Computed values

a Zr₃Al₃C₅(0001) [P6₃/mmc]/SrZnO₂(100) [Pnma] stack, fit 2 was studied in r2SCAN+rVV10, where its minimum atom–atom distance between film and substrate equals 1.70 Å and its interface dipole equals -0.0897 eV. Within r2SCAN+rVV10, a TiAl₃(101) [I4/mmm]/CuBSe₂(110) [I4̄2d] stack is found to have a minimum atom–atom distance between film and substrate of 2.17 Å and an interface dipole of 0.191 eV. Within r2SCAN+rVV10, a MoN(112̄0) [P6₃mc]/Nb₂O₅(100) [C2/c] stack is found to have a minimum atom–atom distance between film and substrate of 2.01 Å and an interface dipole of -1.24 eV. a Nb₃Ge(111) [Pm3̄n]/Cu₂CdSiS₄(010) [Pmn2₁] stack was studied in r2SCAN+rVV10, where its minimum atom–atom distance between film and substrate equals 2.43 Å and its interface dipole equals -0.972 eV. Within r2SCAN+rVV10, a Zn(0001) [P6₃/mmc]/BaMg₂As₂(0001) [P3̄m1] stack is found to have a minimum atom–atom distance between film and substrate of 2.63 Å and an interface dipole of 0.913 eV. P-3m1 Ag2F(10-10) on R-3m NaInSe2(10-14) was studied in r2SCAN+rVV10, where its minimum atom–atom distance between film and substrate equals 2.14 Å and its interface dipole equals 0.803 eV. a TiAl(110) [P4/mmm]/ZrSiO₄(100) [I4₁/amd] stack was studied in r2SCAN+rVV10, where its minimum atom–atom distance between film and substrate equals 1.85 Å and its interface dipole equals 0.173 eV. Within r2SCAN+rVV10, a Ta₃AlC₂(0001) [P6₃/mmc]/Rb₂Te(111) [Fm3̄m] stack is found to have a minimum atom–atom distance between film and substrate of 2.97 Å and an interface dipole of 4.28 eV. Within r2SCAN+rVV10, Pm-3m LaZn(100) on I-42d CdSnP2(100) is found to have a minimum atom–atom distance between film and substrate of 2.40 Å and an interface dipole of -1.61 eV. a Ti₃AlN(111) [Pm3̄m]/ScAlN₂(100) [Pmc2₁] [wurtzite (11-20)] stack was studied in r2SCAN+rVV10, where its minimum atom–atom distance between film and substrate equals 2.18 Å and its interface dipole equals 0.733 eV. Within r2SCAN+rVV10, a TiSi₂(001) [Fddd]/Sr₂PdO₃(001) [Immm] stack is found to have a minimum atom–atom distance between film and substrate of 1.79 Å and an interface dipole of 1.37 eV. a ZnGa₂Te₄(100) [I4̄]/AlP(100) [F4̄3m] stack was studied in r2SCAN+rVV10, where its minimum atom–atom distance between film and substrate equals 2.27 Å and its interface dipole equals -0.342 eV. Within r2SCAN+rVV10, a NdGa₂(101̄1) [P6/mmm]/LiO(101̄0) [P6₃/mmc] stack is found to have a minimum atom–atom distance between film and substrate of 1.85 Å and an interface dipole of 1.70 eV. P63/mmc Re(0001) on P3121 GeO2(10-11) was studied in r2SCAN+rVV10, where its minimum atom–atom distance between film and substrate equals 1.96 Å. Within r2SCAN+rVV10, a TaO₂(100) [P4₂/mnm]/MgAl₂O₄(111) [Fd3̄m] stack is found to have a minimum atom–atom distance between film and substrate of 1.78 Å and an interface dipole of 2.33 eV. a Ta(100) [Im3̄m]/PbSe(100) [Fm3̄m] stack was studied in r2SCAN+rVV10, where its minimum atom–atom distance between film and substrate equals 2.55 Å and its interface dipole equals -0.131 eV.